Simulation summary

compound  symmetry  theory  remark  mixing energy relative to MgCN₂ and CdCN₂ in the R3̄m structure [meV/atom]
C3 Cd2 Mg1 N6  C2/m  HSE06  doubtful: it includes the strain energy of another functional's geometry  4.450
C3 Cd1 Mg2 N6  C2/m  rVV10  doubtful: it includes the strain energy of another functional's geometry  5.083